Within r2SCAN, anatase-phase TiO2 (space group I41/amd) with 6.25% of the Ti atoms replaced by Sn (1.8×10²¹ cm⁻³) (periodically repeated neutral dopants, lattice constants fixed at the undoped r2SCAN values, no SOC) (remark: not checked against measurements) is found to have a shift of the valence band edge on doping (aligned at the host's cores) of -0.021 eV, a spectral weight kept by the valence band edge of 99 %, a share of the valence band edge on Sn of 0.1 %, a shift of the conduction band edge on doping (aligned at the host's cores) of 0.058 eV, a spectral weight kept by the conduction band edge of 84 % and a share of the conduction band edge on Sn of 0.1 %.
An O dopant on an As site paired with an O dopant on an As site in GaAs (charge +2, C2v symmetry, local vibrational mode: the highest of 6, shared by the defect's O and O) was studied in r2SCAN, where its harmonic wavenumber equals 445 cm-1, its harmonic wavenumber (64-site cell, one k-point) equals 444 cm-1 and its harmonic wavenumber (¹⁸O in place of ¹⁶O at both of the defect's O) equals 422 cm-1.
Within optB88-vdW//rev-vdW-DF2, the reaction Ni(iPr-amd)* → Ni(CH3CH(CH3)NC(CH3)NC(CH3)CH3)* + H* on Al-terminated NiAl(100) (iPr-amd: N,N'-diisopropylacetamidinate) (remark: the same calculation in rev-vdW-DF2 missed its lab check; the barrier may be too low, as DFT didn't follow the whole path) is found to have an activation barrier from the adsorbed reactant of 0.74 eV.
Within HSE06 on r2SCAN geometries, an O atom (bonded to 3 In; to 4 In without the defect; 1.76 Å from the defect) at an O vacancy (charge +2; the missing O was bonded to 4 In and 1 Zn; nearest metals Zn at 2.3 Å, In at 2.4 Å, In at 2.4 Å, In at 2.5 Å and In at 2.8 Å) in amorphous In-Zn-O with In:Zn = 2:1 (remark: such values missed their lab check; a learned potential made the glass; includes a lasting rearrangement of the glass) is found to have a quadrupole coupling C_Q of ¹⁷O of 4.17 MHz.
Within r2SCAN-D4//ωB97X-D3(BJ), the gas-phase abstraction Ti(N(CH3)2)2Cl2 + O → Ti(CH3NCH2)(N(CH3)2)Cl2 + OH (remark: the same calculation in ωB97M-V missed its lab check on activation energies; the saddle lies below the separated products) is found to have an activation enthalpy at 298 K (from separated reactants, triplet path) of -243.7 kJ/mol.
oxygen vacancy in amorphous indium–aluminum–zinc oxide (In:Al:Zn atomic ratio 3:1:2) (average of 6 sites, O surrounded by 3 In + 1 Zn) was studied in HSE06 (remark: a learned potential made the glass; not checked against measurements), where its lowest single-hop barrier (charge +2, the vacancy moves) equals 0.65 eV.
Within LAK on r2SCAN geometries, an O atom (bonded to 2 Ga; to 3 Ga without the defect; 3.72 Å from the defect) at an O vacancy (charge +2; the missing O was bonded to 3 Ga; nearest metals Ga at 2.0 Å, Ga at 2.2 Å, Ga at 2.2 Å, Ga at 3.1 Å and Ga at 3.6 Å) in amorphous Ga-Zn oxide (Ga:Zn = 5:1) (remark: such values missed their lab check; a learned potential made the glass; the sign means little, as η is near 1) is found to have a quadrupole coupling C_Q of ¹⁷O of 4.64 MHz.
Within HSE06, a Ta dopant on a Hf site paired with an Y dopant on a Zr site in HfZrO4 (Pc, monoclinic) (polar orthorhombic phase, Hf and Zr in alternate (001) planes, charge +1, spin 1/2, about C1 symmetry, nucleus: Zr with 7 O at 1.98 to 2.32 Å, 3.1 Å from the atom with the most spin) (remark: a lower, rearranged state exists; the isotropic part lacks core polarization) is found to have an axial ⁹¹Zr hyperfine coupling b (A∥ = a + 2b) of -0.28 MHz.
Within r2SCAN+rVV10, the reaction O-H* + Zr(NMe2)4 → O-Zr(NMe2)3* + HNMe2 (first ligand exchange) on hydroxylated ZnO(10-10) (wurtzite) with 3.0 terminal OH, 3.0 bridging OH and 3.0 H2O per square nanometre (1.34 nm² surface cell) (remark: this method missed its lab check on barriers; a barrierless path may exist; a higher saddle may lie on the way; a lower path may exist; the saddle covers only a later part of the step; the saddle covers only part of the step) is found to have a reverse barrier (from the adsorbed products) of 0.31 eV.
Within PBEsol on HSE06 geometries, a Li dopant on a Ga site paired with a Ti dopant on a Ga site in beta-Ga2O3 (charge +1, spin 1, on the Ga site with 4 O at a mean 1.84 Å and the Ga site with 6 O at a mean 2.00 Å, about C1 symmetry, nucleus: O with 2 Ga at 1.89 to 2.01 Å and 1 Li at 1.95 Å, 3.06 Å from the atom with the most spin) is found to have an isotropic ¹⁷O hyperfine coupling a of -17.3 MHz, an axial ¹⁷O hyperfine coupling b (A∥ = a + 2b) of -46.8 MHz, a quadrupole coupling eQVzz/h of ¹⁷O of -7.65 MHz and a net spin on the atom (in its Voronoi cell) of 0.617 electrons.
polar orthorhombic (Pca21) HfO2 with Gd on 6.25% of the cation sites and compensating vacancies on 1.56% of the O sites (clamped to the polar phase's (111) plane at 0% biaxial strain, in its own lowest orientation, one quasi-random Hf30Gd2O63 cell) was studied in LDA (remark: not checked against measurements), where its shortest edge of the pseudocubic cell equals 4.998 Å, its middle edge of the pseudocubic cell equals 5.035 Å and its longest edge of the pseudocubic cell equals 5.194 Å.
Within HSE06+D3(BJ)//r2SCAN+rVV10, rhenium cluster (n = 6) on a monolayer MoSe2 support (unreacted with the surface) (remark: the same calculation in r2SCAN+rVV10 missed its lab check) is found to have an energy of the heaped or upright form less the flat-lying form of -2.90 eV.
Within r2SCAN+rVV10, the etch step *In + *PH2 + HF(g) → *In-F + PH3(g) (HF turning PH2 into PH3; once the site has reacted with 2 HF) on clean InP(110) surface (1.47 nm² surface cell) is found to have a length of the new In-F bond in the product of 1.98 Å.
PtAl2 (Fm-3m) (fluorite-type structure, in biaxial tension in (110), equal strains in the plane, free along its normal) was studied in r2SCAN, where its strain energy (at 0.8% biaxial strain) equals 1.3 meV/atom, its strain energy (at 2% biaxial strain) equals 7.5 meV/atom and its strain energy (at 3% biaxial strain) equals 15.4 meV/atom.
Ga in solid solution in RhAl (Pm-3m, cubic) (Δμi ≤ 0 and vacancy E_f ≥ 0 as the only bounds on the rich limits, no limits from other compounds) was studied in r2SCAN (remark: this method missed its lab check; this route is in doubt), where its equilibrium activation energy of diffusion by Rh vacancies, from its most stable site (Rh-rich) equals 9.53 eV and its equilibrium activation energy of diffusion by Rh vacancies, from its most stable site (Al-rich) equals 4.18 eV.
An ordered monolayer of the carboxylic acid C13H26O2 (R-COOH → RCOO* + ½ H2, R = dodecyl) on bare Ni(111) (3.85 molecules per nm², 1 per cell) was studied in optB88-vdW on rev-vdW-DF2 geometries (remark: not checked against measurements; noisy by about 0.05 eV), where its work function of the uncoated surface equals 5.39 eV.
grain boundary diffusion of Zn along the Σ5 (210)[001] symmetric tilt grain boundary in fcc Rh was studied in PBEsol (remark: the same calculation in r2SCAN missed its lab check), where its migration barrier of the pair of substitutional Zn and a vacancy on Rh sites (along [001]) equals 1.32 eV, its migration barrier of the pair of substitutional Zn and a vacancy on Rh sites (along [1-20]) equals 1.62 eV, its migration barrier of the Zn interstitial or interstitialcy (along [001]) equals 1.32 eV and its migration barrier of the Zn interstitial or interstitialcy (along [1-20]) equals 1.83 eV.
AlH(CH3)* dissociating to Al(CH3)* + H* on Al/Cu-terminated η2-CuAl(001) (b < c < a) was studied in RPBE//rev-vdW-DF2, where its activation barrier from the adsorbed reactant equals 0.81 eV.
The band of the Si-O stretch of OH bonded to Hf and Si (one mode per cell) at the reacting site before the step O-HfCl3* + H → O-HfCl2* + HCl (earlier: HfCl4 binds at O-H and loses Cl as HCl) on hydroxylated (101) face of α-cristobalite SiO2 with 4.9 OH nm⁻² present as single silanols (cell area 1.6 nm²) was studied in rev-vdW-DF2 (remark: such values missed their lab check in r2SCAN+rVV10; less sure, as it couples to atoms that were held), where its harmonic wavenumber equals 799 cm-1.
Within r2SCAN+rVV10, the reaction Si-O + CH3OH → Si-OCH3 + H-O of one molecule with one Si-O bond in a-SiO2 with OH:Si = 1:6 (Si36O75H6 cell) (a single typical 1.62 Å bond between the attacked Si (bound to 4 O) and the leaving O (bound to 2 Si, bond angle 128°)) (remark: the glass is a bond-switching model) is found to have a zero-point correction to the energy of the molecule beside the bond before it reacts (relative to the free gas and the empty glass) of 0.13 eV and a zero-point correction to the reaction energy (from the free gas and the empty glass) of 0.10 eV.
SiH3SiH(ads) on the mixed Ni–Si termination of NiSi(010) (unit cell edges b < a < c) was studied in rev-vdW-DF2 (remark: this method missed its lab check), where its formation energy (against SiH4(g) and H2(g)) equals -1.66 eV.
the entrance complex for the WOCl3 + GeH3Cl abstraction channel of the gas-phase WOCl4 + GeH3 reaction (spin doublet) was studied in ωB97M-V//ωB97X-D3(BJ) (remark: not checked against measurements; strong spin-orbit coupling is left out), where its enthalpy at 298 K relative to the separated reactants equals -22.3 kJ/mol.
Within r2SCAN, a P dopant on a Ge site paired with the F interstitial in zinc-blende SiGe (F-43m, cubic) (an ordered alloy, charge 0, C3v symmetry, atom: the defect's F, with 1 Si as neighbours) is found to have an on-site force constant (stiffest axis, with all other atoms held) of 11.9 eV/Å², an on-site force constant (middle axis, with all other atoms held) of 4.53 eV/Å² and an on-site force constant (softest axis, with all other atoms held) of 4.52 eV/Å².
gaseous As(tBu) (name: (tert-butyl)arsenic) was studied in binary-encounter-Bethe (BEB) theory on G0W0 levels//ωB97X-D3(BJ) (remark: not checked against measurements), where its total electron-impact ionization cross section at 10 eV equals 0.446 Å², its total electron-impact ionization cross section at 12 eV equals 1.32 Å², its total electron-impact ionization cross section at 15 eV equals 3.14 Å², its total electron-impact ionization cross section at 20 eV equals 6.91 Å², its total electron-impact ionization cross section at 30 eV equals 12.1 Å² and its total electron-impact ionization cross section at 50 eV equals 15.7 Å².